- monoclinic Mn1 P1 S3 (C2/m, monoclinic), +1% (001) biaxial strain, out-of-plane dimension fixed: rev-vdW-DF2 net magnetic moment μ 0.0 μ_B/atom
- Co1 F2, 2D form: DFT-PBEsol net magnetic moment μ 1.0 μ_B/atom
- CrPSe4, sheet, +2.4% biaxial strain in its plane: DFT-PBEsol net magnetic moment μ 0.5 μ_B/atom
- B20 MnSi, ε_biax = -1% in the (001) plane: revTPSS net magnetic moment μ 0.5 μ_B/atom; vs lab value: unstrained MnSi (P213): saturation moment per atom = 0.2 μB (below Curie temperature)
- cubic Fe2 K1 S6 (Fd-3m, cubic), under 8 GPa: LAK (remark: not the ground state) net magnetic moment μ 0.5 μ_B/atom
- Cu2Ga2HfSnO8 (Imm2): DFT-PBEsol net magnetic moment μ 0.0 μ_B/atom
- orthorhombic O4 V1 W1 (Cmmm, orthorhombic): DFT-PBE (remark: not the ground state) net magnetic moment μ 0.3 μ_B/atom
- W2Mo8Ru4Co (P42/mnm): DFT-PBE net magnetic moment μ 0.0 μ_B/atom
- monoclinic As2 Fe1 O7 Rb2 (Cc, monoclinic): PBE+U net magnetic moment μ 0.0 μ_B/atom
- tetragonal Ca2 Cr1 O4 (I4/mmm, tetragonal), +3% (001) biaxial strain, out-of-plane dimension fixed: DFT-PBE net magnetic moment μ 0.3 μ_B/atom
- CoAg (Cmmm): DFT-PBE net magnetic moment μ 0.9 μ_B/atom
- Rb2KFeF6 (Fm-3m), on the lattice of Rb2KScF6: WC net magnetic moment μ 0.5 μ_B/atom